First-principles data

An O atom (bonded to 2 In, 1 Ga and 1 Zn at 1.89 to 2.36 Å) in amorphous In-Ga-Zn oxide (In:Ga:Zn = 4:1:1) (defect-free, quenched sample 6) was studied in r2SCAN with semicore states (remark: such values missed their lab check; a learned potential made the glass), where its ¹⁷O NMR quadrupolar coupling parameter C_Q equals 2.47 MHz.